First-principles data

| Formula | Symmetry | Functional | Transverse wave speed cT in a polycrystalline solid [km s⁻¹] | θD from elastic constants [K] |
|---|---|---|---|---|
| orthorhombic TaNbCr4C4N2 | Imm2 | MACE-MPA-0 (machine-learned potential) | 3.938 | 623.9 |
| triclinic SrAs2SeS3 | P1 | PET-OMAD-S (machine-learned potential) | 1.308 | 146.1 |
| monoclinic ScAsO4 | P21/c | GGA-PBEsol | 4.799 | 726.2 |
| monoclinic Ag3InGa2O6 | C2/m | MACE-MPA-0 (machine-learned potential) | 2.637 | 370.1 |
| monoclinic Sr4CaCdO6 | C2/m | SevenNet-0 (machine-learned potential) | 2.971 | 388.8 |
| GeSi4C5 | I-4 | GGA-PBEsol | 6.851 | 1021 |
| orthorhombic PbGa2S2Se2 | Cccm | GGA-PBEsol | 2.005 | 229.6 |
| monoclinic Ca2Zn2SeTe3 | Cm | GGA-PBEsol | 1.792 | 194.9 |
| NaAgLiRhH6 | F-43m | GGA-PBEsol | 2.667 | 430.3 |
| monoclinic CaPb2WO6 | C2/m | HSEsol | 2.136 | 297.7 |
| orthorhombic BaSrRh4Ge2As2 | Amm2 | HSE | 2.429 | 293.8 |
| triclinic Ag4Zn2Si2Se7S | P1 | r²SCAN | 1.841 | 214.7 |